amorphous InGaZnO4, In atom (bonded to 5 O; 2.69 Å from the defect) at interstitial H (charge +1; as a hydroxyl; nearest metals In at 2.5 Å, In at 2.7 Å, In at 2.7 Å, Ga at 2.7 Å and Ga at 2.8 Å) | LAK on r²SCAN geometries (remark: such values missed their lab check, which had only other elements; a learned potential made the glass) | ¹¹⁵In NQCC (C_Q): 160 MHz
a-In–Ga–Zn–O with cation ratio In:Ga:Zn = 10:1:1, In atom (neighbours O at 2.13, 2.16, 2.19, 2.22 and 2.24 Å; H at 1.94 Å; nearest metal In at 3.18 Å; 1.94 Å from the defect) at an O vacancy holding two H (charge 0; as two H on metals; the missing O was bonded to 3 In and 1 Zn; nearest metals In at 2.1 Å, In at 2.2 Å, Zn at 2.3 Å, In at 3.1 Å and In at 3.2 Å) | DFT-r2SCAN (remark: such values missed their lab check, which had only other elements; a learned potential made the glass; the sign means little, as η is near 1) | ¹¹⁵In NQCC (C_Q): -117 MHz | quadrupole asymmetry parameter η: 0.89
amorphous In-Ga-Zn oxide (In:Ga:Zn = 2:2:1), In atom (bonded to 5 O; 3.31 Å from the defect) at interstitial H (charge -1; as H on metal; nearest metals Zn at 1.6 Å, In at 2.1 Å, Ga at 2.7 Å, In at 2.8 Å and In at 3.3 Å) | DFT-r2SCAN (remark: such values missed their lab check, which had only other elements; a learned potential made the glass; usually not the lowest form at this charge; includes a lasting rearrangement of the glass) | ¹¹⁵In NQCC (C_Q): -193 MHz | quadrupole asymmetry parameter η: 0.63
amorphous In-Ga-Zn oxide (In:Ga:Zn = 2:1:1), In atom (bonded to 6 O; 3.37 Å from the defect) at an O vacancy holding two H (charge 0; as two H on metals; the missing O was bonded to 2 In and 2 Zn; nearest metals Zn at 2.0 Å, In at 2.1 Å, In at 2.2 Å, Zn at 2.5 Å and Zn at 3.4 Å) | DFT-r2SCAN (remark: such values missed their lab check, which had only other elements; a learned potential made the glass) | ¹¹⁵In NQCC (C_Q): 194 MHz | quadrupole asymmetry parameter η: 0.81